Computed values

Q: What does r²SCAN on r²SCAN+rVV10 geometries give for a Cl atom (bonded to Al, and to Hf of the surface; one of 2 alike) of intact adsorbed AlCl3 on pristine (-111) facet of m-HfO2 (areal coverage of 0.76 per square nanometer)?
A: The ground-state partial charge on Cl from Bader analysis is -0.77 e, the Q_Bader of Cl (final state, incl. core-hole charge) is 0.00 e and the core-hole-induced increase in the adsorbate's Bader electron count (overestimates CT) is 0.16.

Task: estimate the r²SCAN on r²SCAN+rVV10 geometries result for a Cl atom (in C6H18ClGaSbSi2; bonded to Ga; accepting an H bond from O) of the adsorbed product of the step O-GaCl2* + Sb(SiMe3)3 → O-GaCl(Sb(SiMe3)2)* + SiMe3Cl (earlier: GaCl3 monomer binds at O-H and loses Cl as HCl) on low-cristobalite SiO2 (101) facet terminated by single silanols at 4.9/nm² (areal coverage of 0.61 per square nanometer) (remark: the product may have lower forms).
Answer: ground-state partial charge on Cl from Bader analysis -0.62 e

Task: estimate the r²SCAN on r²SCAN+rVV10 geometries result for a Cl atom (in ClSi; bonded to Si) of reacted SiCl4 (split into ClSi (on Ta) and 3 × Cl (on Ta)) on clean (110) surface of tantalum (areal coverage of 0.81 per square nanometer) (remark: other products may be lower).
Answer: ground-state partial charge on Cl from Bader analysis -0.76 e, Q_Bader of Cl (final state, incl. core-hole charge) -0.08 e and core-hole-induced increase in the adsorbate's Bader electron count (overestimates CT) 0.84

Task: estimate the r²SCAN on r²SCAN+rVV10 geometries result for a Cl atom (in Cl3Hf; bonded to Hf; one of 3 alike) of reacted HfCl4 (split into Cl3HHfO (with OH from the slab, on O) and Cl (on Ge)) on OH- and H-passivated Ge(100)-2×1 (one of each per dimer, OH lining one side of the row and H the other) (areal coverage of 0.78 per square nanometer) (remark: other products may be lower).
Answer: ground-state partial charge on Cl from Bader analysis -0.63 e, Q_Bader of Cl (final state, incl. core-hole charge) 0.10 e, core-hole-induced increase in the adsorbate's Bader electron count (overestimates CT) 0.20 and difference between the highest and lowest initial-state Cl 2p3/2 shifts of like atoms 0.68 eV

Q: What does r²SCAN on r²SCAN+rVV10 geometries give for a Cl atom (in ClH2Si; bonded to Si) of the adsorbed product of the step O-H* + SiH2Cl2 → O-SiH2Cl* + HCl on TiO2(001) (anatase, hydroxylated, terminal OH at 4.7 nm⁻²) (areal coverage of 0.78 per square nanometer) (remark: the real surface's full reconstruction is left out; the product may have lower forms)?
A: The ground-state partial charge on Cl from Bader analysis is -0.76 e, the Q_Bader of Cl (final state, incl. core-hole charge) is 0.04 e and the core-hole-induced increase in the adsorbate's Bader electron count (overestimates CT) is 0.11.

Task: estimate the r²SCAN on r²SCAN+rVV10 geometries result for a Cl atom (in Cl3Ti; bonded to Ti, and to Al of the surface; one of 2 alike) of the adsorbed product of the step TiCl4 → TiCl3* + Cl* on clean (111) surface of aluminum (areal coverage of 0.91 per square nanometer) (remark: the product may have lower forms).
Answer: ground-state partial charge on Cl from Bader analysis -0.73 e, Q_Bader of Cl (final state, incl. core-hole charge) -0.10 e, core-hole-induced increase in the adsorbate's Bader electron count (overestimates CT) 0.64 and difference between the highest and lowest initial-state Cl 2p3/2 shifts of like atoms 0.07 eV

Q: What does r²SCAN on r²SCAN+rVV10 geometries give for a Cl atom (bonded to In, and to Ir of the surface; one of 2 alike) of intact adsorbed InCl3 on clean (111) surface of iridium (areal coverage of 0.98 per square nanometer) (remark: at best metastable, as a reacted form is lower)?
A: The ground-state partial charge on Cl from Bader analysis is -0.48 e, the Q_Bader of Cl (final state, incl. core-hole charge) is 0.01 e and the core-hole-induced increase in the adsorbate's Bader electron count (overestimates CT) is 0.63.

Task: estimate the r²SCAN on r²SCAN+rVV10 geometries result for a Cl atom (bonded to Ti, and to 2 Co of the surface; one of 2 alike) of intact adsorbed TiCl4 on clean (0001) surface of cobalt (areal coverage of 1.19 per square nanometer).
Answer: ground-state partial charge on Cl from Bader analysis -0.60 e, Q_Bader of Cl (final state, incl. core-hole charge) -0.06 e, core-hole-induced increase in the adsorbate's Bader electron count (overestimates CT) 0.61 and difference between the highest and lowest initial-state Cl 2p3/2 shifts of like atoms 0.05 eV

Task: estimate the r²SCAN result for interstitial Cl in MoSi2 (I4/mmm) (another low site, Cl takes a site of Si and pushes that atom out, Cl next to 5 Mo and 5 Si, host Si displaced off the lattice sites, 0.22 Å from the nearest ideal Si site).
Answer: partial charge on chlorine from Bader analysis -0.73 e and Cl Bader volume 15.2 Å³

Q: What does r²SCAN on r²SCAN+rVV10 geometries give for a Cl atom (bonded to Si) of intact adsorbed SiMeCl3 on clean (111) surface of rhodium (areal coverage of 1.01 per square nanometer) (remark: at best metastable, as a reacted form is lower)?
A: The ground-state partial charge on Cl from Bader analysis is -0.74 e.

Task: estimate the r²SCAN on r²SCAN+rVV10 geometries result for a Cl atom (in Cl4Ta; bonded to Ta; one of 4 alike) of the adsorbed product of the step O-H* + TaCl5 → O-TaCl4* + HCl on hydroxyl-terminated hexagonal La2O3(0001) with a surface OH density of 10.0 nm⁻² (areal coverage of 0.83 per square nanometer) (remark: one of several forms of this termination; the surface is metastable, as it has a lower form; the product may have lower forms; a little less sure, as it converged slowly).
Answer: Q_Bader of Cl (final state, incl. core-hole charge) 0.08 e and core-hole-induced increase in the adsorbate's Bader electron count (overestimates CT) 0.17

Task: estimate the r²SCAN on r²SCAN+rVV10 geometries result for a Cl atom (in Cl3W; bonded to W; one of 3 alike) of the adsorbed product of the step WCl4* → WCl3* + Cl* (earlier: WCl5 dissociates at its bond to Cl) on clean (111) surface of platinum (areal coverage of 0.94 per square nanometer) (remark: the program warned about the relaxation's electronic state; the product may have lower forms).
Answer: ground-state partial charge on Cl from Bader analysis -0.44 e, Q_Bader of Cl (final state, incl. core-hole charge) 0.05 e and core-hole-induced increase in the adsorbate's Bader electron count (overestimates CT) 0.82

Task: estimate the r²SCAN on r²SCAN+rVV10 geometries result for a Cl atom (in Cl3Si; bonded to Si, and to Zn of the surface) of the adsorbed product of the step SiCl3* → SiCl2* + Cl* (earlier: Si2Cl6 dissociates at its bond to SiCl3; SiCl3 = trichlorosilyl) on bare wurtzite ZnO(10-10) (coverage 0.75 per nm²) (remark: the product may have lower forms).
Answer: ground-state partial charge on Cl from Bader analysis -0.69 e, Q_Bader of Cl (final state, incl. core-hole charge) -0.01 e and core-hole-induced increase in the adsorbate's Bader electron count (overestimates CT) 0.27

Q: What does r²SCAN on r²SCAN+rVV10 geometries give for a surface Cl atom (bonded to Zn of the adsorbate; 2.7 Å above the adsorbate-free surface's top heavy atom) beside reacted ZnMe2 (split into CH3ClZn (with Cl from the slab, with no bond to the surface) and CH3 (on Si)) on Cl-terminated Si(100)-(2×1) (one Cl per dimer atom) (areal coverage of 0.85 per square nanometer) (remark: other products may be lower)?
A: The ground-state partial charge on Cl from Bader analysis is -0.59 e and the Q_Bader of Cl (final state, incl. core-hole charge) is 0.12 e.

Q: What does r²SCAN give for an additional Cl atom in a-W64B20N16 (in one cell, at the most stable site, with nearby atoms W 2.45, W 2.49, W 2.66, W 2.73, N 2.77, N 2.81, N 2.81, N 2.82, W 2.93, W 3.09 Å away) (remark: a most stable site has a host atom moved to another place, and a lower one may have been missed; a learned potential made the glass)?
A: The Cl net atomic charge (Bader partitioning) is -0.66 e, the estimated partial volume per Cl atom is 16.8 Å³ and the largest displacement magnitude among host atoms (on W) is 1.72 angstrom.

Task: estimate the r²SCAN on r²SCAN+rVV10 geometries result for a Cl atom (bonded to Al, and to 2 Mo of the surface) of intact adsorbed AlMeCl2 on bare Mo(110) (coverage 0.89 per nm²) (remark: at best metastable, as a reacted form is lower).
Answer: ground-state partial charge on Cl from Bader analysis -0.75 e, Q_Bader of Cl (final state, incl. core-hole charge) -0.15 e and core-hole-induced increase in the adsorbate's Bader electron count (overestimates CT) 0.61

Q: What does r²SCAN on r²SCAN+rVV10 geometries give for a Cl atom (in Cl3Hf; bonded to Hf, and to W of the surface) of the adsorbed product of the step HfCl4 → HfCl3* + Cl* on W(110), with half a layer of O in threefold hollows (2×1) (coverage 0.88 per nm²) (remark: the product may have lower forms)?
A: The ground-state partial charge on Cl from Bader analysis is -0.62 e, the Q_Bader of Cl (final state, incl. core-hole charge) is -0.03 e and the core-hole-induced increase in the adsorbate's Bader electron count (overestimates CT) is 0.53.